tetragonal AuNb (No. 123)
functional: DFT-LDA
lowest optical phonon frequency at Γ (imaginary shown as negative): 135.4 cm-1

K3MoTe4 (I-43m)
functional: r2SCAN meta-GGA
average volume per atom: 38.4 Å3/atom